Within DFT-r2SCAN, Mn1 W4 (space group No. 87) is found to have a Neel temperature of 493 K, a mean field temperature of 601 K and a magnon bandwidth of 230 meV.

Within DFT-r2SCAN, Li3Ni2RuO6 (space group C2/m) is found to have a Neel temperature of 52 K, a mean field temperature of 153 K, a Curie Weiss temperature of -269 K, a magnon bandwidth of 55 meV, a fastest magnon speed of 3.0 km/s and a slowest magnon speed of 1.9 km/s.

Within DFT-r2SCAN, Co1 Ir2 Ti1 (space group No. 123) is found to have a Neel temperature of 380 K.

Ag1 Mg4 Sc1 (space group No. 123) was studied in DFT-r2SCAN, where its Neel temperature equals 76 K, its Curie Weiss temperature equals 184 K and its magnon bandwidth equals 425 meV.